First-principles data

PBEsol gives SnSiS2Se2 [P1] an energy of mixing from SiSSe and SnSSe in the P1 structure of -16.87 meV/atom.
r²SCAN predicts that Sn3SiS4Se4 [P1] (remark: doubtful: it includes the strain energy of another functional's geometry) has an energy of mixing from SiSSe and SnSSe in the P1 structure of -16.40 meV/atom.